scalar-relativistic ωB97M-V gives an isolated pair of neutral Y and I atoms (lowest electronic state found, head-on collision, by centre-of-mass energy) (remark: not checked against measurements) a distance of closest approach (at 1 eV) of 2.099 Å, a distance of closest approach (at 3 eV) of 2.020 Å, a distance of closest approach (at 10 eV) of 1.843 Å, a distance of closest approach (at 30 eV) of 1.598 Å, a distance of closest approach (at 100 eV) of 1.263 Å and a distance of closest approach (at 300 eV) of 0.966 Å.
r²SCAN+rVV10 gives a 180° domain wall on the (110) plane of Pca2_1 Hf0.5Zr0.5O2 (a twin that exchanges a and b, by the operation (b,-a,-c), cations ordered in planes that alternate along c) (remark: not checked against measurements) a calculated band gap (of a single domain, on the supercell's k-mesh) of 4.52 eV, a calculated band gap (with the walls, on the supercell's k-mesh) of 4.27 eV, a valence band edge relative to a single domain's of 0.08 eV and a conduction band edge relative to a single domain's of -0.17 eV.
PBE0-D3(BJ)//ωB97X-D3(BJ) gives gas-phase IrO2H2 fragmenting into IrO2H and atomic hydrogen (remark: not checked against measurements) a bond dissociation energy at 0 K of 1.90 eV.
rev-vdW-DF2//r²SCAN+rVV10 gives the reaction Zn(CH3)2(g) → ZnCH3* + CH3* (dissociative adsorption) at the two atoms of one dimer (bare As and bare As) on clean GaAs(001)-c(4×4)β (the dimer is the middle one of its block, 1.28 nm² cell) (remark: not checked against measurements) an adsorption energy before reaction (negative if bound) of -0.39 eV.
RPBE on r²SCAN geometries predicts that slip by 1/2[1-11] on (110) in RuAl (space group Pm-3m) (under 3% tensile strain along the plane's normal, counting the work against that constant stress) (remark: not checked against measurements) has a unstable stacking fault energy (also relaxed sideways) of 691 mJ/m².
ωB97M-V/SMD//B3LYP-D4 with no outer waters gives aqueous-phase [Co(C4H4O6)(H2O)3] (octahedral, quartet, ligand bound by 1 alcohol OH and 2 carboxyl O, protonated at alcohol O and coordinated alcohol O; ligand, in any protonation state: L-tartrate) a lowest Wiberg bond order from Co to the ligand's carboxyl O of 0.19, a highest Wiberg bond order from Co to the ligand's carboxyl O of 0.20, a Wiberg bond order from Co to the ligand's alcohol OH of 0.13, a lowest Wiberg bond order from Co to water of 0.14 and a highest Wiberg bond order from Co to water of 0.16.
RPBE + Boltzmann transport gives Li2PdGa (space group F-43m, cubic) (remark: the same calculation in r2SCAN missed its lab check) an electron mean free path at 295 K, as ρλ over the phonon-limited resistivity of 8.92 nm and a current-weighted electron mean free path at 295 K of 9.42 nm.
CCSD(T)//PBE0-D3(BJ) predicts that the gas-phase reaction BiH2(OiPr) → BiH + iPrOH (remark: not checked against measurements; spin-orbit coupling is treated only roughly) has a reaction enthalpy at 298 K of 0.0 kJ/mol.
LAK on r²SCAN geometries gives 4H-SiC (P63mc) with Al on 2.08% of the C sites (1.0×10²¹ cm⁻³) (periodic array of neutral dopants, site beside 4 Si (hexagonal), at the undoped r2SCAN lattice, site symmetry 3m, no spin-orbit coupling) (remark: not checked against measurements; another form is close in energy, and other methods may prefer it; the valence band edge is ill-defined) a calculated mean energy of the second-lowest minority-spin impurity band in the gap (above the valence band edge) of 1.33 eV, a calculated bottom of the second-lowest minority-spin impurity band in the gap (above the valence band edge) of 1.24 eV, a calculated top of the second-lowest minority-spin impurity band in the gap (above the valence band edge) of 1.40 eV, a filling of the second-lowest minority-spin impurity band in the gap of 50 %, a share on Al of the second-lowest minority-spin impurity band in the gap of 21 % and a share on Al's neighbors of the second-lowest minority-spin impurity band in the gap of 32 %.
r²SCAN+rVV10 gives the reaction HfCp(NMe2)3 → Hf(C5H5)(NMe2)2* + NMe2* (HfCp(NMe2)3 = (cyclopentadienyl)tris(dimethylamido)hafnium) at a full inhibitor layer of butanethiol (bound by BuSH → C4H9S* + ½ H2; 5.7 per nm²), less one molecule per cell, on pristine Ru(0001) (in-plane cell area 1.57 nm²) (remark: not checked against measurements; from a constrained structure, not a true saddle) a transition-state energy (relative to the separated reactants) of 4.63 eV, an activation barrier (from the adsorbed state) of 5.38 eV and a shift of the transition-state energy by the inhibitor (inhibited less uninhibited surface, each at its best site) of 7.12 eV.
r²SCAN with half a core hole predicts that an O atom (neighbours Zn at 1.95 Å (which has 4 O), Zn at 1.97 Å (3 O), Zn at 2.00 Å (4 O), In at 2.30 Å (5 O); 1.88 Å from the defect) at an O vacancy (charge +2; the missing O was bonded to 1 In and 3 Zn; nearest metals In at 2.0 Å, Zn at 2.4 Å, Zn at 2.4 Å, Zn at 2.5 Å and Zn at 3.1 Å) in amorphous indium gallium zinc oxide with an atomic ratio of In:Ga:Zn = 1:1:4 (broadening of 1 eV, energy axis shifted so the ZnO peak matches experiment) (remark: such values missed their lab check; a learned potential made the glass) has an onset of the O K-edge absorption (where the cross-section reaches 0.25 Mb) of 531.69 eV, a centroid of the O K-edge absorption (over 528 to 548 eV) of 538.55 eV, a peak energy of the O K-edge absorption (1st of 3 peaks) of 533.5 eV, a peak energy of the O K-edge absorption (2nd of 3 peaks) of 536.2 eV and a peak energy of the O K-edge absorption (3rd of 3 peaks) of 541.4 eV.
r²SCAN+rVV10 gives the etch step (*Ge)(*Si)Si(OH)2 + H2O(g) → (*Si)Si(OH)3 + *GeH (H2O breaking the Si-Ge back bond; once the site has reacted with 1 H2O) on H-terminated Si0.5Ge0.5(100)-(2×1) with one H per dimer atom (at the Si that starts bonded to O at 1.64, O at 1.65, Si at 2.36 and Ge at 2.40 Å, whose 2.40 Å bond breaks, 1.22 nm² cell) (remark: one random arrangement of the alloy; so low a frequency is only rough) a lower bound on the transition state's imaginary frequency of 63 cm-1.
DFT (r2SCAN) gives an O atom (bonded to 4 Al at 1.79 to 2.13 Å; 3.4 Å into the amorphous Al2O3 from the electrode's outer plane) in a stack of amorphous Al2O3 between Mo(110) electrodes with 6.2 more O per nm² (remark: one small model of the interface; the stack has a lower, rebuilt form) a Bader charge of O (ground state) of -1.74 e and a gain of electrons on the atom with a core hole (in the bands within about 1 eV of the Fermi level) of 0.00.
r²SCAN ΔSCF on r²SCAN+rVV10 geometries gives an O atom (in a molecule with no bond to the surface; bonded to C; accepting 2 H bonds from O) of intact adsorbed benzaldehyde on α-cristobalite SiO2(101) with 4.9 single silanols per nm² (coverage 0.61 per nm²) (remark: not checked against measurements) a core-level O 1s binding-energy shift (relative to O bonded to C in gaseous benzaldehyde) of 0.56 eV, an initial-state part of the O 1s shift (relative to O bonded to C in gaseous benzaldehyde) of 1.35 eV and a final-state (screening) part of the O 1s shift (relative to O bonded to C in gaseous benzaldehyde) of -0.79 eV.
DFT (r2SCAN) predicts that an O atom (bonded to 1 In and 2 Ga; 3.84 Å from the defect) at an O vacancy holding two H (charge +2; as one H on metal and a hydroxyl; the missing O was bonded to 1 In, 1 Ga and 1 Zn; nearest metals In at 2.0 Å, Ga at 2.0 Å, Zn at 2.5 Å, Zn at 2.9 Å and Ga at 2.9 Å) in amorphous InGaZnO4 (cooled at 3 K/ps) (remark: such values missed their lab check; a learned potential made the glass) has a quadrupole coupling C_Q of ¹⁷O of 3.46 MHz and a field-gradient asymmetry η of 0.43.
r²SCAN with spin–orbit coupling + Boltzmann transport with a constant mean free path predicts that TaGa3 (space group I4/mmm) (r2SCAN structure) (remark: not checked against measurements) has a transverse orbital magnetoresistance Δρ/ρ (averaged over three axes, with field times mean free path at 100 T nm) of 3.5 %, a transverse orbital magnetoresistance Δρ/ρ (averaged over three axes, with field times mean free path at 1000 T nm) of 120 %, a longitudinal orbital magnetoresistance Δρ/ρ (averaged over three axes, with field times mean free path at 100 T nm) of 1.2 % and a longitudinal orbital magnetoresistance Δρ/ρ (averaged over three axes, with field times mean free path at 1000 T nm) of 16 %.
transition-state theory on r²SCAN+rVV10 gives tetrakis(dimethylamido)hafnium adsorbed on a full inhibitor layer of hexafluoroacetylacetone (enol) (bound by Hhfac + NH2* → C5HO2F6* + NH3; 1.7 per nm²), less one molecule per cell, on amorphous Si3N4 with 4.3 NH2 and 4.3 NH per nm² (1.16 nm² cell) (remark: not checked against measurements; one patch of a glass that a learned potential made; the slab has a lower form; with estimated vibrations) a Arrhenius activation energy of molecular desorption (250 °C) of 0.93 eV, a log10 of the prefactor of molecular desorption in s⁻¹ (250 °C) of 19.1, a log10 of the rate constant of molecular desorption in s⁻¹ (150 °C) of 8.0, a log10 of the rate constant of molecular desorption in s⁻¹ (250 °C) of 10.2 and a log10 of the rate constant of molecular desorption in s⁻¹ (350 °C) of 11.6.
rev-vdW-DF2 predicts that BH2Br adsorbed on W(110) (remark: this method missed its lab check) has an adsorption energy (negative if bound) of -3.08 eV and a formation energy (against BH3(g), HBr(g) and H2(g)) of -3.93 eV.
transition-state theory on r²SCAN+rVV10 (no better than guessing on published processes) gives the initial uptake of RuO4 after the inhibitor CF3COOH (100 Pa; a layer with a one-molecule gap in each cell wherever it stays) on bare Cu(111) vs. methylated amorphous SiO2 standing in for SiOCH, σ(Si-CH3) = 2.8 nm⁻², σ(OH) = 1.4 nm⁻² (at 10 Pa precursor) (remark: this method missed its lab check on sticking probabilities; first steps on ideal surfaces, not a film's selectivity; one patch of a glass that a learned potential made; the slab may have a lower form; this approach missed its lab check on selectivity; uptake on Cu(111) is rough; uptake on SiOCH may be too low) a log10 of the uptake rate on Cu(111) over that on SiOCH (150 °C) of 13.2, a log10 of the uptake rate on Cu(111) over that on SiOCH (250 °C) of 11.5 and a log10 of the uptake rate on Cu(111) over that on SiOCH (350 °C) of 10.2.
r²SCAN+rVV10 predicts that single Cr atom on freestanding graphene containing a C monovacancy at 4% biaxial tension (adsorption site, 71-atom periodic sheet) has a work function (on the atom's side) of 4.22 eV.
DFT (LDA) gives the P21/c monoclinic phase of ZrO2 with Gd dopants at 6.25% of cation sites and charge-neutralizing O vacancies at 1.56% of sites (in-plane lattice fixed to the polar phase's (001) plane at -2% biaxial strain, most stable orientation of this phase, one Zr30Gd2O63 special quasirandom structure) (remark: not checked against measurements) a mean static permittivity (at fixed strain) of 18.3, a static permittivity normal to the film (at fixed strain, with its long axis along the film's normal and its twofold axis in the film's plane) of 15.8, a mean optical permittivity of 5.23, a lowest principal static permittivity (at fixed strain) of 15.7, a middle principal static permittivity (at fixed strain) of 19.0 and a highest principal static permittivity (at fixed strain) of 20.3.
harmonic transition-state theory on rev-vdW-DF2 gives TaI5* + AlH3* -> AlH3I* + TaI4* on Al-terminated Al3Ta (110) (remark: this method missed its lab check on barriers; further bonds break past the saddle) a log10 of the forward rate constant in s⁻¹ (200 °C, per site at unit coverages) of 7.5, a log10 of the forward rate constant in s⁻¹ (300 °C, per site at unit coverages) of 8.3, a log10 of the forward rate constant in s⁻¹ (400 °C, per site at unit coverages) of 8.9 and a log10 of the backward rate constant in s⁻¹ (300 °C, per site at unit coverages) of -2.9.
HSE06 on r²SCAN geometries gives an O atom (bonded to 3 Ga; 3.91 Å from the defect) at interstitial H (charge +1; as a hydroxyl; nearest metals Ga at 2.4 Å, Zn at 2.4 Å, Ga at 2.6 Å, Ga at 3.1 Å and Ga at 3.2 Å) in a-Ga-Zn-O (cation ratio Ga:Zn = 5:1) (remark: such values missed their lab check; a learned potential made the glass) a quadrupole coupling C_Q of ¹⁷O of 6.18 MHz.
r²SCAN on r²SCAN+rVV10 geometries gives a C atom (bonded to H and 2 C, and to Ir of the surface; C-C 1.49 to 1.52 Å, C-surface Ir 2.19 Å) of intact adsorbed RuCp2 on bare Ir(111) surface (adsorbed at an areal density of 0.98/nm²) (remark: partly dissociated, with a bond stretched by over 18%; at best metastable, as a reacted form is lower) a Bader charge of C (ground state) of -0.13 e, a Bader charge of C (with the core hole, counting its charge) of -1.06 e and an adsorbate's gain of Bader electrons with the core hole (which overstates the charge transfer) of 0.92.